DFT results

PET-OMat-S (machine-learned potential) run on PbSnTe2(11-20) surface (R-3m, #166), 6.7-Å-thick slab finished: surface energy = 0.40 J m⁻²
HSE12 run on SrMoO4 (Cmcm), (100) surface, 3.8 Å film (remark: doubtful: it includes the strain energy of another functional's geometry) finished: surface energy = 0.29 J m⁻²
PET-MAD-S 1.6 (machine-learned potential) run on TiMo3(100) surface (Cmmm, #65), 9.4-Å-thick slab finished: surface energy = 3.08 J m⁻²
r2SCAN run on V3Ni2(110) surface (I4/mmm, #139), 5.3-Å-thick slab finished: surface energy = 2.88 J m⁻²
r2SCAN+D3(BJ) run on HgZnSSe(11-20) surface (R3m, #160), 8.1-Å-thick slab (remark: doubtful: it includes the strain energy of another functional's geometry) finished: surface energy = 0.32 J m⁻²
HISS+SOC run on HfTaGe (P4/nmm), (101) surface, 10.2 Å film (remark: doubtful: it includes the strain energy of another functional's geometry) finished: surface energy = 3.06 J m⁻²
HSE06 run on Ir2CuO6(100) surface (P42/mnm, #136), 4.5-Å-thick slab (remark: doubtful: it includes the strain energy of another functional's geometry) finished: surface energy = 1.45 J m⁻²
r2SCAN run on CdHgTe2 (Pnma), (100) surface, 11.6 Å film finished: surface energy = 0.18 J m⁻²
EAM (force field) run on Ni3AgAl4(11-20) surface (R3m, #160), 5.4-Å-thick slab finished: surface energy = 1.21 J m⁻²
PBEsol+SOC run on GdOCl (P4/nmm), (100) surface, 5.8 Å film finished: surface energy = 0.90 J m⁻²
HSE06 run on FeCo3Ni3 (P63/m), (0001) surface, 10.0 Å film (remark: doubtful: it includes the strain energy of another functional's geometry) finished: surface energy = 1.66 J m⁻²
HISS run on RaSrCdSb2 (Cmc21), (010) surface, 9.4 Å film (remark: doubtful: it includes the strain energy of another functional's geometry) finished: surface energy = 0.53 J m⁻²